formula & space group & case & method & remark & A_iso(¹¹⁵In) [MHz] & axial hyperfine parameter b for indium-115 (with A∥ = a + 2b) [MHz] \\
\hline
bixbyite In2O3 & #206 & titanium on the indium site neighboring nitrogen on the oxygen site (Ti_In–N_O), charge +3, spin 1/2, on the In site with 6 O at a mean 2.19 Å, about C1 symmetry, nucleus: In with 5 O at 2.10 to 2.16 Å, 3.53 Å from the atom with the most spin & hybrid DFT (HSE06) & the isotropic part lacks core polarization & 4.73 & 2.28 \\
zinc blende InP & #216 & phosphorus vacancy neighboring selenium on the phosphorus site (V_P–Se_P), charge +1, spin 1/2, about C1 symmetry, nucleus: In with 2 P at 2.62 to 2.70 Å, 1 Se at 3.10 Å and 2 In at 3.14 to 3.29 Å, 3.14 Å from the atom with the most spin & hybrid DFT (HSE06) & this charge is never the stable one; the isotropic part lacks core polarization & -469 & 59.5 \\
InGaZnO4 & #10 & indium vacancy neighboring nitrogen on the oxygen site (V_In–N_O), Ga and Zn ordered in rows, charge +1, spin 1/2, on the In site with 6 O at a mean 2.19 Å and the O site with 1 Ga and 3 In at a mean 2.15 Å, about C1 symmetry, nucleus: In with 6 O at 2.13 to 2.42 Å, 2.84 Å from the atom with the most spin & PBEsol on HSE06 geometries & the isotropic part lacks core polarization & 55.3 & 2.52 \\